{"formula": "gas-phase reaction MoCl5 + Si(OH)(CH3)(OSiH3)2 → Mo(OSi(CH3)(OSiH3)2)Cl4 + HCl", "case": "second reactant: a molecular model of a silanol beside a methyl; surface modeled: a low-k organosilicate", "xc": "transition-state theory with Eckart tunneling on PW6B95-D3(BJ)//ωB97X-D3(BJ)", "remark": "not checked against measurements; overstated, as the saddle lies below the reactants", "log10 of the rate constant in cm³ molecule⁻¹ s⁻¹ (100 °C, high-pressure limit)": -15.7, "log10 of the rate constant in cm³ molecule⁻¹ s⁻¹ (200 °C, high-pressure limit)": -16.0, "log10 of the rate constant in cm³ molecule⁻¹ s⁻¹ (300 °C, high-pressure limit)": -16.1, "log10 of the rate constant in cm³ molecule⁻¹ s⁻¹ (400 °C, high-pressure limit)": -16.2}
{"formula": "gas-phase proton-transfer reaction ZrCl4 + CH3OH → Zr(CH3O)Cl3 + HCl", "xc": "transition-state theory with Eckart tunneling on CCSD(T)//ωB97X-D3(BJ)", "remark": "the same calculation in ωB97M-V missed its lab check on rates; its basis overbinds saddles with such heavy atoms, so the barrier is probably too low", "log10 of the rate constant in cm³ molecule⁻¹ s⁻¹ (100 °C, high-pressure limit)": -13.9, "log10 of the rate constant in cm³ molecule⁻¹ s⁻¹ (200 °C, high-pressure limit)": -13.9, "log10 of the rate constant in cm³ molecule⁻¹ s⁻¹ (300 °C, high-pressure limit)": -13.8, "log10 of the rate constant in cm³ molecule⁻¹ s⁻¹ (400 °C, high-pressure limit)": -13.7}
{"formula": "the gas-phase protolysis RuCp2 + CH3OH → Ru(CH3O)Cp + CpH", "xc": "transition-state theory with Eckart tunneling on r2SCAN-D4//ωB97X-D3(BJ)", "remark": "the same calculation in ωB97M-V missed its lab check on rates", "log10 of the rate constant in cm³ molecule⁻¹ s⁻¹ (100 °C, high-pressure limit)": -39.3, "log10 of the rate constant in cm³ molecule⁻¹ s⁻¹ (200 °C, high-pressure limit)": -32.4, "log10 of the rate constant in cm³ molecule⁻¹ s⁻¹ (300 °C, high-pressure limit)": -28.4, "log10 of the rate constant in cm³ molecule⁻¹ s⁻¹ (400 °C, high-pressure limit)": -26.0}
{"formula": "gas-phase ligand exchange Ru(EtCp)2 + Al(CH3)3 → Ru(EtCp)(CH3) + Al(EtCp)(CH3)2", "xc": "transition-state theory with Eckart tunneling on PBE0-D3(BJ)//ωB97X-D3(BJ)", "remark": "not checked against measurements; in ωB97M-V at 300 °C it's limited by the products' separation, so only an upper bound", "log10 of the rate constant in cm³ molecule⁻¹ s⁻¹ (100 °C, high-pressure limit)": -49.2, "log10 of the rate constant in cm³ molecule⁻¹ s⁻¹ (200 °C, high-pressure limit)": -40.3, "log10 of the rate constant in cm³ molecule⁻¹ s⁻¹ (300 °C, high-pressure limit)": -34.6, "log10 of the rate constant in cm³ molecule⁻¹ s⁻¹ (400 °C, high-pressure limit)": -31.1}
{"formula": "the gas-phase ligand exchange WF6 + Al(C2H5)3 → W(C2H5)F5 + Al(C2H5)2F", "xc": "transition-state theory with Eckart tunneling on PBE0-D3(BJ)//ωB97X-D3(BJ)", "remark": "not checked against measurements", "log10 of the rate constant in cm³ molecule⁻¹ s⁻¹ (100 °C, high-pressure limit)": -18.2, "log10 of the rate constant in cm³ molecule⁻¹ s⁻¹ (200 °C, high-pressure limit)": -17.6, "log10 of the rate constant in cm³ molecule⁻¹ s⁻¹ (300 °C, high-pressure limit)": -17.1, "log10 of the rate constant in cm³ molecule⁻¹ s⁻¹ (400 °C, high-pressure limit)": -16.8}
{"formula": "gas-phase oxidative addition Ru(C2H5)Cp(CO) + HCl → RuH(C2H5)CpCl(CO)", "xc": "transition-state theory with Eckart tunneling on PBE0-D3(BJ)//ωB97X-D3(BJ)", "remark": "the same calculation in ωB97M-V missed its lab check on rates; may be far slower at low pressure", "log10 of the rate constant in cm³ molecule⁻¹ s⁻¹ (100 °C, high-pressure limit)": -17.0, "log10 of the rate constant in cm³ molecule⁻¹ s⁻¹ (200 °C, high-pressure limit)": -16.0, "log10 of the rate constant in cm³ molecule⁻¹ s⁻¹ (300 °C, high-pressure limit)": -15.3, "log10 of the rate constant in cm³ molecule⁻¹ s⁻¹ (400 °C, high-pressure limit)": -14.8}
{"formula": "gas-phase abstraction Rh(C2H4)2(acac) + OH → Rh(CH3C(O)CHC(CH2)O)(C2H4)2 + H2O", "case": "acac: acetylacetonate", "xc": "transition-state theory with Eckart tunneling on PW6B95-D3(BJ)//ωB97X-D3(BJ)", "remark": "not checked against measurements", "log10 of the rate constant in cm³ molecule⁻¹ s⁻¹ (100 °C, high-pressure limit)": -11.9, "log10 of the rate constant in cm³ molecule⁻¹ s⁻¹ (200 °C, high-pressure limit)": -12.0, "log10 of the rate constant in cm³ molecule⁻¹ s⁻¹ (300 °C, high-pressure limit)": -12.0, "log10 of the rate constant in cm³ molecule⁻¹ s⁻¹ (400 °C, high-pressure limit)": -12.0}
{"formula": "gas-phase reaction SiCl(CH3)3 + Si(OH)(OSiH3)3 → Si(CH3)3(OSi(OSiH3)3) + HCl", "case": "second reactant: a molecular model of a lone silanol; surface modeled: silica", "xc": "transition-state theory with Eckart tunneling on r2SCAN-D4//ωB97X-D3(BJ)", "remark": "not checked against measurements", "log10 of the rate constant in cm³ molecule⁻¹ s⁻¹ (100 °C, high-pressure limit)": -30.9, "log10 of the rate constant in cm³ molecule⁻¹ s⁻¹ (200 °C, high-pressure limit)": -27.9, "log10 of the rate constant in cm³ molecule⁻¹ s⁻¹ (300 °C, high-pressure limit)": -25.9, "log10 of the rate constant in cm³ molecule⁻¹ s⁻¹ (400 °C, high-pressure limit)": -24.5}
{"formula": "gas-phase oxidative addition of H2 to Ru(CH2CHCH2)2 to form RuH2(CH2CHCH2)2", "xc": "transition-state theory with Eckart tunneling on CCSD(T)//ωB97X-D3(BJ)", "remark": "the same calculation in ωB97M-V missed its lab check on rates; in ωB97M-V at 300 °C it's limited by collisions, so only an upper bound; overstated, as the saddle lies below the reactants; may be far slower at low pressure; its basis overbinds saddles with such heavy atoms, so the barrier is probably too low", "log10 of the rate constant in cm³ molecule⁻¹ s⁻¹ (100 °C, high-pressure limit)": -8.8, "log10 of the rate constant in cm³ molecule⁻¹ s⁻¹ (200 °C, high-pressure limit)": -8.8, "log10 of the rate constant in cm³ molecule⁻¹ s⁻¹ (300 °C, high-pressure limit)": -8.7, "log10 of the rate constant in cm³ molecule⁻¹ s⁻¹ (400 °C, high-pressure limit)": -8.7}
{"formula": "gas-phase reaction HfCpCl3 + cyclo[NHSiH2NHSiH2] → Hf(cyclo[NSiH2NHSiH2])CpCl2 + HCl", "case": "second reactant: a molecular model of a silazane ring of two Si; surface modeled: silicon nitride", "xc": "transition-state theory with Eckart tunneling on ωB97M-V//ωB97X-D3(BJ)", "remark": "not checked against measurements; a structure keeps a stray imaginary mode; a lower saddle may exist", "log10 of the rate constant in cm³ molecule⁻¹ s⁻¹ (100 °C, high-pressure limit)": -23.1, "log10 of the rate constant in cm³ molecule⁻¹ s⁻¹ (200 °C, high-pressure limit)": -21.6, "log10 of the rate constant in cm³ molecule⁻¹ s⁻¹ (300 °C, high-pressure limit)": -20.5, "log10 of the rate constant in cm³ molecule⁻¹ s⁻¹ (400 °C, high-pressure limit)": -19.8}
{"formula": "gas-phase reaction Ru(TMM)(CO)2 + NH3 → RuH(NH2)(TMM)(CO)2", "case": "tmm: trimethylenemethane", "xc": "transition-state theory with Eckart tunneling on ωB97M-V//ωB97X-D3(BJ)", "remark": "this method missed its lab check on rates; may be far slower at low pressure; the pair may be trapped as a complex", "log10 of the rate constant in cm³ molecule⁻¹ s⁻¹ (100 °C, high-pressure limit)": -27.6, "log10 of the rate constant in cm³ molecule⁻¹ s⁻¹ (200 °C, high-pressure limit)": -24.7, "log10 of the rate constant in cm³ molecule⁻¹ s⁻¹ (300 °C, high-pressure limit)": -22.7, "log10 of the rate constant in cm³ molecule⁻¹ s⁻¹ (400 °C, high-pressure limit)": -21.2}
{"formula": "gas-phase protolysis MoCp(CO)2(NO) + N2H4 → Mo(NH2NH)(CO)2(NO) + CpH", "xc": "transition-state theory with Eckart tunneling on PBE0-D3(BJ)//ωB97X-D3(BJ)", "remark": "the same calculation in ωB97M-V missed its lab check on rates", "log10 of the rate constant in cm³ molecule⁻¹ s⁻¹ (100 °C, high-pressure limit)": -30.2, "log10 of the rate constant in cm³ molecule⁻¹ s⁻¹ (200 °C, high-pressure limit)": -27.1, "log10 of the rate constant in cm³ molecule⁻¹ s⁻¹ (300 °C, high-pressure limit)": -25.0, "log10 of the rate constant in cm³ molecule⁻¹ s⁻¹ (400 °C, high-pressure limit)": -23.5}
{"formula": "gas-phase addition of NH3 to MoO2I2 to form MoO(NH2)(OH)I2", "xc": "transition-state theory with Eckart tunneling on PBE0-D3(BJ)//ωB97X-D3(BJ)", "remark": "not checked against measurements; may be far slower at low pressure", "log10 of the rate constant in cm³ molecule⁻¹ s⁻¹ (100 °C, high-pressure limit)": -25.8, "log10 of the rate constant in cm³ molecule⁻¹ s⁻¹ (200 °C, high-pressure limit)": -23.3, "log10 of the rate constant in cm³ molecule⁻¹ s⁻¹ (300 °C, high-pressure limit)": -21.6, "log10 of the rate constant in cm³ molecule⁻¹ s⁻¹ (400 °C, high-pressure limit)": -20.3}
{"formula": "gas-phase abstraction pathway from HfI4 + CH3 to HfI3 + CH3I", "xc": "transition-state theory with Eckart tunneling on PBE0-D3(BJ)//ωB97X-D3(BJ)", "remark": "not checked against measurements; in ωB97M-V at 300 °C it's limited by the products' separation, so only an upper bound; part of the path wasn't followed, so the barrier may be higher; strong spin-orbit coupling is left out", "log10 of the rate constant in cm³ molecule⁻¹ s⁻¹ (100 °C, high-pressure limit)": -24.3, "log10 of the rate constant in cm³ molecule⁻¹ s⁻¹ (200 °C, high-pressure limit)": -20.8, "log10 of the rate constant in cm³ molecule⁻¹ s⁻¹ (300 °C, high-pressure limit)": -18.5, "log10 of the rate constant in cm³ molecule⁻¹ s⁻¹ (400 °C, high-pressure limit)": -16.9}
{"formula": "homogeneous gas reaction in which IrF6 and Zn(C2H5)2 swap ligands to yield Ir(C2H5)F5 and Zn(C2H5)F", "xc": "transition-state theory with Eckart tunneling on ωB97M-V//ωB97X-D3(BJ)", "remark": "not checked against measurements; in ωB97M-V at 300 °C it's limited by collisions, so only an upper bound; one step's saddle wasn't found in DFT; overstated, as the saddle lies below the reactants; the pair may be trapped as a complex; strong spin-orbit coupling is left out", "log10 of the rate constant in cm³ molecule⁻¹ s⁻¹ (100 °C, high-pressure limit)": -9.6, "log10 of the rate constant in cm³ molecule⁻¹ s⁻¹ (200 °C, high-pressure limit)": -9.6, "log10 of the rate constant in cm³ molecule⁻¹ s⁻¹ (300 °C, high-pressure limit)": -9.5, "log10 of the rate constant in cm³ molecule⁻¹ s⁻¹ (400 °C, high-pressure limit)": -9.5}
{"formula": "gas-phase ligand-exchange pathway from Ir(acac)(CO)2 + SiH2I2 to IrI(CO)2 + SiH2IOC(CH3)(CHC(CH3)(O))", "case": "acac: acetylacetonate", "xc": "transition-state theory with Eckart tunneling on PBE0-D3(BJ)//ωB97X-D3(BJ)", "remark": "not checked against measurements", "log10 of the rate constant in cm³ molecule⁻¹ s⁻¹ (100 °C, high-pressure limit)": -25.4, "log10 of the rate constant in cm³ molecule⁻¹ s⁻¹ (200 °C, high-pressure limit)": -23.4, "log10 of the rate constant in cm³ molecule⁻¹ s⁻¹ (300 °C, high-pressure limit)": -22.0, "log10 of the rate constant in cm³ molecule⁻¹ s⁻¹ (400 °C, high-pressure limit)": -21.1}
{"formula": "the gas-phase addition OsO4 + NH3 → OsO2(NH2O)(OH)", "xc": "transition-state theory with Eckart tunneling on ωB97M-V//ωB97X-D3(BJ)", "remark": "not checked against measurements; may be far slower at low pressure", "log10 of the rate constant in cm³ molecule⁻¹ s⁻¹ (100 °C, high-pressure limit)": -34.9, "log10 of the rate constant in cm³ molecule⁻¹ s⁻¹ (200 °C, high-pressure limit)": -30.3, "log10 of the rate constant in cm³ molecule⁻¹ s⁻¹ (300 °C, high-pressure limit)": -27.2, "log10 of the rate constant in cm³ molecule⁻¹ s⁻¹ (400 °C, high-pressure limit)": -25.0}
{"formula": "gas-phase ligand exchange Cu(iPr-amd) + SiH3N(CH3)2 → Cu(N(CH3)2) + SiH3N(C(CH3)(NCH(CH3)2))(CH(CH3)2)", "case": "iPr-amd: N,N'-diisopropylacetamidinate", "xc": "transition-state theory with Eckart tunneling on ωB97M-V//ωB97X-D3(BJ)", "remark": "not checked against measurements; in ωB97M-V at 300 °C it's limited by the products' separation, so only an upper bound; overstated, as the saddle lies below the reactants", "log10 of the rate constant in cm³ molecule⁻¹ s⁻¹ (100 °C, high-pressure limit)": -21.9, "log10 of the rate constant in cm³ molecule⁻¹ s⁻¹ (200 °C, high-pressure limit)": -19.3, "log10 of the rate constant in cm³ molecule⁻¹ s⁻¹ (300 °C, high-pressure limit)": -17.6, "log10 of the rate constant in cm³ molecule⁻¹ s⁻¹ (400 °C, high-pressure limit)": -16.4}
{"formula": "homogeneous gas reaction in which Ti(CH3)Cl3 and AlH3 swap ligands to yield TiHCl3 and AlH2(CH3)", "xc": "transition-state theory with Eckart tunneling on r2SCAN-D4//ωB97X-D3(BJ)", "remark": "not checked against measurements; a lower saddle may exist; overstated, as the saddle lies below the reactants", "log10 of the rate constant in cm³ molecule⁻¹ s⁻¹ (100 °C, high-pressure limit)": -13.9, "log10 of the rate constant in cm³ molecule⁻¹ s⁻¹ (200 °C, high-pressure limit)": -13.8, "log10 of the rate constant in cm³ molecule⁻¹ s⁻¹ (300 °C, high-pressure limit)": -13.8, "log10 of the rate constant in cm³ molecule⁻¹ s⁻¹ (400 °C, high-pressure limit)": -13.7}
{"formula": "gas-phase ligand substitution of HfCl4 with SiH3N(CH3)2, giving Hf(N(CH3)2)Cl3 and releasing SiH3Cl", "xc": "transition-state theory with Eckart tunneling on ωB97M-V//ωB97X-D3(BJ)", "remark": "not checked against measurements", "log10 of the rate constant in cm³ molecule⁻¹ s⁻¹ (100 °C, high-pressure limit)": -18.9, "log10 of the rate constant in cm³ molecule⁻¹ s⁻¹ (200 °C, high-pressure limit)": -18.1, "log10 of the rate constant in cm³ molecule⁻¹ s⁻¹ (300 °C, high-pressure limit)": -17.6, "log10 of the rate constant in cm³ molecule⁻¹ s⁻¹ (400 °C, high-pressure limit)": -17.2}
{"formula": "reaction GaF3(g) + SiH2Cl2(g) → Ga(SiHCl2)F2(g) + HF(g)", "xc": "transition-state theory with Eckart tunneling on r2SCAN-D4//ωB97X-D3(BJ)", "remark": "not checked against measurements", "log10 of the rate constant in cm³ molecule⁻¹ s⁻¹ (100 °C, high-pressure limit)": -29.1, "log10 of the rate constant in cm³ molecule⁻¹ s⁻¹ (200 °C, high-pressure limit)": -26.0, "log10 of the rate constant in cm³ molecule⁻¹ s⁻¹ (300 °C, high-pressure limit)": -23.9, "log10 of the rate constant in cm³ molecule⁻¹ s⁻¹ (400 °C, high-pressure limit)": -22.4}
{"formula": "gas-phase proton-transfer reaction SiH2Cl2 + HN(CH3)2 → SiH2ClN(CH3)2 + HCl", "xc": "transition-state theory with Eckart tunneling on ωB97M-V//ωB97X-D3(BJ)", "remark": "this method missed its lab check on rates", "log10 of the rate constant in cm³ molecule⁻¹ s⁻¹ (100 °C, high-pressure limit)": -15.5, "log10 of the rate constant in cm³ molecule⁻¹ s⁻¹ (200 °C, high-pressure limit)": -15.3, "log10 of the rate constant in cm³ molecule⁻¹ s⁻¹ (300 °C, high-pressure limit)": -15.1, "log10 of the rate constant in cm³ molecule⁻¹ s⁻¹ (400 °C, high-pressure limit)": -15.0}
{"formula": "homogeneous gas reaction in which Rh(CH2CHCH2)3 and Al(CH3)3 swap ligands to yield Rh(CH2CHCH2)2(CH3) and Al(CH2CHCH2)(CH3)2", "xc": "transition-state theory with Eckart tunneling on r2SCAN-D4//ωB97X-D3(BJ)", "remark": "not checked against measurements; part of the path wasn't followed, so the barrier may be higher; a lower saddle may exist", "log10 of the rate constant in cm³ molecule⁻¹ s⁻¹ (100 °C, high-pressure limit)": -25.5, "log10 of the rate constant in cm³ molecule⁻¹ s⁻¹ (200 °C, high-pressure limit)": -23.6, "log10 of the rate constant in cm³ molecule⁻¹ s⁻¹ (300 °C, high-pressure limit)": -22.3, "log10 of the rate constant in cm³ molecule⁻¹ s⁻¹ (400 °C, high-pressure limit)": -21.4}
{"formula": "gas-phase oxidative addition Rh(C2H4)(acac) + H2O → RhH(C2H4)(acac)(OH)", "case": "acac: acetylacetonate", "xc": "transition-state theory with Eckart tunneling on ωB97M-V//ωB97X-D3(BJ)", "remark": "this method missed its lab check on rates; may be far slower at low pressure", "log10 of the rate constant in cm³ molecule⁻¹ s⁻¹ (100 °C, high-pressure limit)": -16.4, "log10 of the rate constant in cm³ molecule⁻¹ s⁻¹ (200 °C, high-pressure limit)": -15.9, "log10 of the rate constant in cm³ molecule⁻¹ s⁻¹ (300 °C, high-pressure limit)": -15.4, "log10 of the rate constant in cm³ molecule⁻¹ s⁻¹ (400 °C, high-pressure limit)": -15.1}
{"formula": "homogeneous gas reaction in which SiBr4 and SiH2Cl2 swap ligands to yield SiBr3Cl and SiH2BrCl", "xc": "transition-state theory with Eckart tunneling on r2SCAN-D4//ωB97X-D3(BJ)", "remark": "not checked against measurements", "log10 of the rate constant in cm³ molecule⁻¹ s⁻¹ (100 °C, high-pressure limit)": -39.8, "log10 of the rate constant in cm³ molecule⁻¹ s⁻¹ (200 °C, high-pressure limit)": -34.4, "log10 of the rate constant in cm³ molecule⁻¹ s⁻¹ (300 °C, high-pressure limit)": -30.8, "log10 of the rate constant in cm³ molecule⁻¹ s⁻¹ (400 °C, high-pressure limit)": -28.3}
{"formula": "gas-phase protolysis MoOCl4 + HN(CH3)2 → MoO(N(CH3)2)Cl3 + HCl", "xc": "transition-state theory with Eckart tunneling on PW6B95-D3(BJ)//ωB97X-D3(BJ)", "remark": "the same calculation in ωB97M-V missed its lab check on rates", "log10 of the rate constant in cm³ molecule⁻¹ s⁻¹ (100 °C, high-pressure limit)": -18.6, "log10 of the rate constant in cm³ molecule⁻¹ s⁻¹ (200 °C, high-pressure limit)": -17.8, "log10 of the rate constant in cm³ molecule⁻¹ s⁻¹ (300 °C, high-pressure limit)": -17.2, "log10 of the rate constant in cm³ molecule⁻¹ s⁻¹ (400 °C, high-pressure limit)": -16.7}
{"formula": "gas-phase reaction CH3CH2OH + Si(NH2)(OSiH3)3 → NH3 + Si(OSiH3)3(OCH2CH3)", "case": "second reactant: a molecular model of an amino group on oxide; surface modeled: silicon oxynitride", "xc": "transition-state theory with Eckart tunneling on PW6B95-D3(BJ)//ωB97X-D3(BJ)", "remark": "not checked against measurements", "log10 of the rate constant in cm³ molecule⁻¹ s⁻¹ (100 °C, high-pressure limit)": -25.3, "log10 of the rate constant in cm³ molecule⁻¹ s⁻¹ (200 °C, high-pressure limit)": -23.6, "log10 of the rate constant in cm³ molecule⁻¹ s⁻¹ (300 °C, high-pressure limit)": -22.4, "log10 of the rate constant in cm³ molecule⁻¹ s⁻¹ (400 °C, high-pressure limit)": -21.5}
{"formula": "the gas-phase silylation IrCl3 + Si2H6 → Ir(SiH3)Cl2 + SiH3Cl", "xc": "transition-state theory with Eckart tunneling on r2SCAN-D4//ωB97X-D3(BJ)", "remark": "not checked against measurements; overstated, as the saddle lies below the reactants; strong spin-orbit coupling is left out", "log10 of the rate constant in cm³ molecule⁻¹ s⁻¹ (100 °C, high-pressure limit)": -9.5, "log10 of the rate constant in cm³ molecule⁻¹ s⁻¹ (200 °C, high-pressure limit)": -9.6, "log10 of the rate constant in cm³ molecule⁻¹ s⁻¹ (300 °C, high-pressure limit)": -10.0, "log10 of the rate constant in cm³ molecule⁻¹ s⁻¹ (400 °C, high-pressure limit)": -10.6}
{"formula": "gas-phase oxidative addition of N2H4 to MoCl4 to form Mo(NH2)2Cl4", "xc": "transition-state theory with Eckart tunneling on CCSD(T)//ωB97X-D3(BJ)", "remark": "the same calculation in ωB97M-V missed its lab check on rates; needs a change of spin, so may be far slower; may be far slower at low pressure; its basis overbinds saddles with such heavy atoms, so the barrier is probably too low", "log10 of the rate constant in cm³ molecule⁻¹ s⁻¹ (100 °C, triplet path, high-pressure limit)": -20.8, "log10 of the rate constant in cm³ molecule⁻¹ s⁻¹ (200 °C, triplet path, high-pressure limit)": -19.4, "log10 of the rate constant in cm³ molecule⁻¹ s⁻¹ (300 °C, triplet path, high-pressure limit)": -18.5, "log10 of the rate constant in cm³ molecule⁻¹ s⁻¹ (400 °C, triplet path, high-pressure limit)": -17.8}
{"formula": "homogeneous gas reaction in which MoCl5 and Zn(C2H5)2 swap ligands to yield Mo(C2H5)Cl4 and Zn(C2H5)Cl", "xc": "transition-state theory with Eckart tunneling on ωB97M-V//ωB97X-D3(BJ)", "remark": "not checked against measurements; overstated, as the saddle lies below the reactants", "log10 of the rate constant in cm³ molecule⁻¹ s⁻¹ (100 °C, high-pressure limit)": -13.6, "log10 of the rate constant in cm³ molecule⁻¹ s⁻¹ (200 °C, high-pressure limit)": -14.1, "log10 of the rate constant in cm³ molecule⁻¹ s⁻¹ (300 °C, high-pressure limit)": -14.5, "log10 of the rate constant in cm³ molecule⁻¹ s⁻¹ (400 °C, high-pressure limit)": -14.7}
{"formula": "oxygen-transfer redox reaction MoO2Br2(g) + CO(g) → MoOBr2(g) + CO2(g)", "xc": "transition-state theory with Eckart tunneling on ωB97M-V//ωB97X-D3(BJ)", "remark": "this method missed its lab check on rates; needs a change of spin, so may be far slower", "log10 of the rate constant in cm³ molecule⁻¹ s⁻¹ (100 °C, singlet path, high-pressure limit)": -32.3, "log10 of the rate constant in cm³ molecule⁻¹ s⁻¹ (200 °C, singlet path, high-pressure limit)": -28.4, "log10 of the rate constant in cm³ molecule⁻¹ s⁻¹ (300 °C, singlet path, high-pressure limit)": -25.8, "log10 of the rate constant in cm³ molecule⁻¹ s⁻¹ (400 °C, singlet path, high-pressure limit)": -23.9}
{"formula": "the gas-phase reaction RuO4 + Si(OOH)(OSiH3)3 → RuO3(OOSi(OSiH3)3)(OH)", "case": "second reactant: a molecular model of a hydroperoxide; surface modeled: silica", "xc": "transition-state theory with Eckart tunneling on PBE0-D3(BJ)//ωB97X-D3(BJ)", "remark": "not checked against measurements", "log10 of the rate constant in cm³ molecule⁻¹ s⁻¹ (100 °C, high-pressure limit)": -27.7, "log10 of the rate constant in cm³ molecule⁻¹ s⁻¹ (200 °C, high-pressure limit)": -25.2, "log10 of the rate constant in cm³ molecule⁻¹ s⁻¹ (300 °C, high-pressure limit)": -23.5, "log10 of the rate constant in cm³ molecule⁻¹ s⁻¹ (400 °C, high-pressure limit)": -22.3}